Ba2Ti11O24 (P1); r2SCAN meta-GGA; clamped-ion dielectric permittivity ε(∞) 5.25; phonon contribution to the static permittivity 43.3; refraction index 2.29; linear birefringence 0.233; below-bandgap Fresnel reflectance 0.154; electronic polarizability 63.0 Å³ per formula unit
MgHgSe2 (Pmn2_1); r2SCAN and r2SCAN+rVV10; clamped-ion dielectric permittivity ε(∞) 6.72; phonon contribution to the static permittivity 5.89; refraction index 2.59; linear birefringence 0.128; below-bandgap Fresnel reflectance 0.197; electronic polarizability 17.2 Å³ per formula unit
LiGaRh4O8 (F-43m); HSE06 hybrid DFT; clamped-ion dielectric permittivity ε(∞) 5.37; refraction index 2.32; linear birefringence 0.000; below-bandgap Fresnel reflectance 0.158; electronic polarizability 21.5 Å³ per formula unit
BaCu4S3 (Cmcm); r2SCAN meta-GGA (remark: has imaginary modes); clamped-ion dielectric permittivity ε(∞) 9.19; phonon contribution to the static permittivity 12.3; refraction index 3.03; linear birefringence 0.449; below-bandgap Fresnel reflectance 0.254; electronic polarizability 25.1 Å³ per formula unit
santite (KB5O6(OH)4·2H2O); r2SCAN and r2SCAN+rVV10; clamped-ion dielectric permittivity ε(∞) 2.15; phonon contribution to the static permittivity 2.01; refraction index 1.47; linear birefringence 0.062; below-bandgap Fresnel reflectance 0.036; electronic polarizability 17.7 Å³ per formula unit; vs measured: refractive index = 1.436 (santite, at 589 nm, single value given for orthorhombic crystal)
Co2(AsO4)Cl (P21/m); r2SCAN+U and HSE06; clamped-ion dielectric permittivity ε(∞) 3.44; phonon contribution to the static permittivity 3.73; refraction index 1.85; linear birefringence 0.062; below-bandgap Fresnel reflectance 0.090; electronic polarizability 12.1 Å³ per formula unit
MgVO2 (R-3m); HSE06 hybrid DFT; clamped-ion dielectric permittivity ε(∞) 4.11; refraction index 2.03; linear birefringence 0.162; below-bandgap Fresnel reflectance 0.115; electronic polarizability 4.69 Å³ per formula unit
CuMgP2O7 (P-1); r2SCAN and HSE06; clamped-ion dielectric permittivity ε(∞) 2.87; phonon contribution to the static permittivity 4.52; refraction index 1.69; linear birefringence 0.084; below-bandgap Fresnel reflectance 0.066; electronic polarizability 10.8 Å³ per formula unit